| compound | symmetry | functional | result |
|---|---|---|---|
| AgCuBr₆ | P-1, #2 | r2SCAN+rVV10 | average net Bader charge per Ag atom 0.63 e; average net Bader charge per Cu atom 0.81 e; average net Bader charge per Br atom -0.24 e |
| AgScTe₂ | R3m, #160 | r2SCAN+rVV10 | average net Bader charge per Ag atom 0.17 e; average net Bader charge per Sc atom 1.69 e; average net Bader charge per Te atom -0.93 e |